Simulation summary

formula, symmetry, system, theory, remark, result
Ba2PdGa2, -, "(001) film, thickness ≈ 11 Å, indices referred to the ordered cell, Al substituted for the outermost Ga", r2SCAN, -, DOS within ~0.2 eV of EF 0.746 states/eV per atom
Ba2SrAg(11-20), "R3m, no. 160", t_film = 6.8 Å, HISS, -, DOS within ~0.2 eV of EF 1.146 states/eV per atom
FeRhPd(100), "P4/nmm, no. 129", t_film = 6.7 Å, LDA, -, DOS within ~0.2 eV of EF 1.214 states/eV per atom; spin polarisation in the vicinity of the Fermi level -11.11 %; highest spin moment of any atom 3.146 Bohr magnetons
Ca3WN3(0001), "P63/m, no. 176", t_film = 12.5 Å, r2SCAN, doubtful, DOS within ~0.2 eV of EF 0.274 states/eV per atom
HgTl(110), "Pm-3m, no. 221", t_film = 10.6 Å, HSE03+SOC, doubtful, DOS within ~0.2 eV of EF 0.494 states/eV per atom
V3Cu2(001), "I4/mmm, no. 139", t_film = 20.6 Å, GAM, -, DOS within ~0.2 eV of EF 0.908 states/eV per atom
Y3Ir(100), "Pnma, no. 62", t_film = 10.7 Å, HSE06, -, DOS within ~0.2 eV of EF 1.051 states/eV per atom
ScNi8P2, C2/m, "(001) surface, 20.2 Å film", vdW-DF3-opt1, -, DOS within ~0.2 eV of EF 0.688 states/eV per atom
CaSn4Se6, -, "(100) film, thickness ≈ 9 Å, indices referred to the ordered cell, Te substituted for the outermost Se", BEEF-vdW, -, DOS within ~0.2 eV of EF 0.358 states/eV per atom
Hf2NbAl, Cmcm, "(010) surface, 9.9 Å film", HSE06, -, DOS within ~0.2 eV of EF 0.916 states/eV per atom
MoCo3Ni4(100), "I4/mmm, no. 139", t_film = 3.5 Å, PBEsol, doubtful, DOS within ~0.2 eV of EF 1.139 states/eV per atom; spin polarisation in the vicinity of the Fermi level -32.19 %; highest spin moment of any atom 1.809 Bohr magnetons
TiTaB3, Cmcm, "(001) surface, 6.1 Å film", PBEsol, -, DOS within ~0.2 eV of EF 0.420 states/eV per atom
ScZrAl, I4mm, -, LDA, -, DOS within ~0.2 eV of EF 0.803 states/eV per atom; mean Fermi speed 3.238 10⁵ m/s
Ta2Nb, P-3m1, "(10-10) surface, 12.0 Å film", r2SCAN, -, DOS within ~0.2 eV of EF 1.432 states/eV per atom
Mg4Pt2Ga3, C2/m, "(100) surface, 13.6 Å film", r2SCAN+D3(BJ)-ATM, -, DOS within ~0.2 eV of EF 0.247 states/eV per atom
Ta3Ru2Al(110), "P4/mmm, no. 123", t_film = 8.4 Å, HSE06, -, DOS within ~0.2 eV of EF 0.441 states/eV per atom